formula; symmetry; system; theory; nearest-neighbour distance d_NN of Pd (neighbour: O), charge +4 [angstrom]; nearest-neighbour distance d_NN of Pd (neighbour: O), charge +3 [angstrom]; nearest-neighbour distance d_NN of Pd (neighbour: O), charge +1 [angstrom]; nearest-neighbour distance d_NN of Pd (neighbour: O), charge 0 [angstrom]; nearest-neighbour distance d_NN of Pd (neighbour: Si), charge -2 [angstrom]; nearest-neighbour distance d_NN of Pd (neighbour: Si), charge -4 [angstrom]
HfSiO4; I41/amd; interstitial Pd; r2SCAN; 1.97; 1.96; 2.04; 2.06; 2.21; 2.32